| crystal | functional | B-O distance in the transition state (breaking bond) [Å] | magnitude of the transition state's imaginary frequency (rigid slab) [cm-1] | net Bader charge on the adsorbate in the transition state [e] | zero-point correction to the forward barrier [eV] |
|---|---|---|---|---|---|
| BH2OH* → BH2* + OH* on Ru(0001) | rev-vdW-DF2 | 2.04 | 346 | -0.48 | -0.05 |